First-principles data

Formula  Symmetry  System  Functional  Remark  Result
Rh in place of one Si atom in the top plane of the Ni/Si-terminated NiSi(010) surface  -  axes b < a < c  r2SCAN+rVV10 on rescaled rev-vdW-DF2 geometries  the same calculation in rev-vdW-DF2 missed its lab check on pure metals  substitution energy E_sub (Rh on the Si site, elemental solid reference states) 1.07 eV; ΔE_seg (this site minus the equivalent site at 5.0 Å depth) -0.94 eV
aqueous-phase Si–O bond cleavage by H2O in a Si(CH₃)₂(OH)-OH cluster model of low-k organosilicate glass  -  3 further explicit waters, in pure water, an alternative to the lowest path found, direct path with no adduct  LC-ωPBE-D3(BJ)/SMD//B3LYP-D4  this method missed its lab check  maximum Gibbs energy rise from the reactants or any minimum to a later transition state at 25 °C 142.2 kJ/mol
TiB2  P6/mmm  Sn migration by the vacancy mechanism, on Ti's site, paired with a vacancy of Ti  r2SCAN  -  QTAIM (Bader) net atomic charge of Sn at the saddle point 1.01 e; Sn magnetic moment at the saddle point 0 μB; V_rel (saddle point) 11.2 Å3; shortest Sn–B separation in the transition-state geometry 2.35 Å; shortest Sn–Ti separation in the transition-state geometry 2.58 Å
diffusion of the Si vacancy along the coincidence interface of B20 CoSi(001) with O-terminated α-quartz SiO2(0001)  -  matched at 8:7 surface cells, rotated by 0°, SiO2 strained by 2.9% and 1.8%  RPBE  the same calculation in r2SCAN missed its lab check; an idealized interface; the host has moments that may be an artifact; not relaxed in its magnetic state; the interface was relaxed in a higher electronic state  E_m along [100] 1.34 eV; E_m along [010] 1.90 eV; minimum migration barrier over directions, relative to the bulk value 0.42 eV; migration barrier in the easiest direction minus the bulk's, plus the segregation energy -0.91 eV
bixbyite In2O3  Ia-3  Sn on In's site next to a vacancy of In, on the In site with 6 O neighbours at a mean 2.18 Å and the In site with 6 O neighbours at a mean 2.19 Å, net spin 1 μB at charge +1 and 0 μB at charge 0  DD-r2SCAN  one charge is never the lowest (negative U)  configuration coordinate displacement ΔQ for the +1/0 transition 3.42 amu^½ Å; largest atomic displacement between the +1 and 0 charge states 0.13 Å
diamond cubic Si  Fd-3m  C on Si's site next to interstitial Cl, net spin 1 μB at charge 0 and 0 μB at charge -1, in a metastable form at charge -1  r2SCAN  one charge would lose its carrier to a band  configuration coordinate displacement ΔQ for the 0/-1 transition 0.95 amu^½ Å; largest atomic displacement between the 0 and -1 charge states 0.14 Å
gas-phase dissociation MoCl(PMe3)⁻ → Mo(PMe3)⁻ (as loosely held pieces) + Cl  -  -  ωB97M-V//ωB97X-D3(BJ)  not checked against measurements  0 K dissociation energy 5.09 eV
bare Ge(100) in the p(2×2) buckled-dimer reconstruction  -  N atom (bonded to 2 C and Si) of intact adsorbed SiH3(NiPr2), coverage 0.78 per nm²  HSE06 ΔSCF on r2SCAN+rVV10 geometries  not checked against measurements  N 1s photoelectron binding-energy shift ΔE_b, taking N bonded to 2 C and Si in gaseous SiH₃(NiPr₂) as zero -0.24 eV
β-Si3N4  P63/m  P on Si's site next to a vacancy of N, on the N site with 3 Si neighbours at a mean 1.74 Å, net spin 0 μB at charge 0 and 1 μB at charge -1  DD-r2SCAN  one charge is never the lowest (negative U); such barriers missed their lab check, and real ones can be far lower  activation barrier for capture of an electron at charge 0, Marcus model 0.23 eV
P-doped 2H-MoSe₂ (P63/mmc) with 2.08% of Se sites substituted (6.7×10²⁰ cm⁻³)  -  bulk layered crystal, periodic array of neutral dopants, at the undoped r2SCAN+rVV10 lattice, no spin-orbit coupling  HSE06 on r2SCAN+rVV10 geometries  not checked against measurements  depth of E_F below the valence-band edge for rigid undoped-host bands with the same hole count 0.303 eV; DOS at the Fermi level in the rigid-band approximation (undoped host, same hole density) 5e+21 per eV per cm³
sapphire (alumina)  -  N-on-O substitution complexed with a Hf-on-Al substitution, charge +1, spin 1/2, about C1 symmetry, nucleus: O with 4 Al at 1.87 to 2.01 Å, 2.73 Å from the atom with the most spin  r2SCAN on HSE06 geometries  -  eQV_zz/h at the ¹⁷O nucleus 2.15 MHz; Voronoi spin population of the atom 0.021 electrons
CuYP₂Se₆ monolayer isostructural with monolayer CuInP₂S₆  -  in a form that is antipolar, with alternate rows of cells reversed, on the polar form's lattice  PBEsol  not checked against measurements  energy relative to the polar phase -103.30 meV per 10-atom cell